Simulation summary

Task: estimate the r2SCAN result for NdAl2Ge2 [P-3m1].
Answer: C11 121 GPa, C12 46.0 GPa, C13 55.7 GPa, C33 131 GPa, C44 54.8 GPa and C14 18.8 GPa

Q: What does r2SCAN give for GdFe2Ge2 [I4/mmm, tetragonal]?
A: The C11 is 175 GPa, the C12 is 89.5 GPa, the C13 is 73.4 GPa, the C33 is 185 GPa, the C44 is 61.6 GPa and the C66 is 85.0 GPa.

Task: estimate the r2SCAN result for BaLaSn2 [Cmcm].
Answer: C44 25.1 GPa, C55 38.4 GPa and C66 22.0 GPa

Task: estimate the r2SCAN+U result for Zn2MnF6 [R3, rhombohedral].
Answer: C11 92.0 GPa, C12 46.7 GPa, C13 40.9 GPa, C33 86.8 GPa, C44 28.7 GPa and C14 -4.7 GPa

Q: What does r2SCAN+rVV10 give for C12H12CdI2N6 [P-1, triclinic]?
A: The C24 is 0.7 GPa, the C25 is 0.4 GPa, the C26 is -5.7 GPa, the C34 is 3.5 GPa, the C35 is 6.6 GPa and the C36 is -2.3 GPa.

Task: estimate the r2SCAN result for La2Rh3Ir [R-3m, rhombohedral].
Answer: C11 230 GPa, C12 120 GPa, C13 113 GPa, C33 253 GPa, C44 45.4 GPa and C14 14.7 GPa

Q: What does r2SCAN give for BaMgNiH4 [P213, cubic]?
A: The C11 is 87.4 GPa, the C12 is 31.7 GPa and the C44 is 31.8 GPa.

Task: estimate the r2SCAN+U result for Sr2YGaCr2O7 [Ima2, orthorhombic].
Answer: C11 164 GPa, C12 58.3 GPa, C13 55.0 GPa, C22 222 GPa, C23 79.0 GPa and C33 247 GPa

Q: What does r2SCAN+U give for NiCo(PO4)2 [P21/m]?
A: The C44 is 54.0 GPa, the C55 is 56.4 GPa, the C66 is 37.9 GPa, the C15 is 2.2 GPa, the C25 is -4.3 GPa and the C35 is -3.7 GPa.

Q: What does r2SCAN+rVV10 give for C18H14N2O4Zn [C2/c, monoclinic]?
A: The C11 is 20.3 GPa, the C12 is 11.6 GPa, the C13 is 9.2 GPa, the C22 is 15.9 GPa, the C23 is 6.1 GPa and the C33 is 10.5 GPa.

Task: estimate the r2SCAN result for Na2Er2B2TeO10 [P21/c, monoclinic].
Answer: C44 49.1 GPa, C55 46.0 GPa, C66 50.3 GPa, C15 -3.2 GPa, C25 9.2 GPa and C35 -35.6 GPa

Q: What does r2SCAN give for Sr3PtGa10O20 [C2/m]?
A: The C44 is 65.3 GPa, the C55 is 54.5 GPa, the C66 is 33.7 GPa, the C15 is 7.7 GPa, the C25 is 10.9 GPa and the C35 is -3.9 GPa.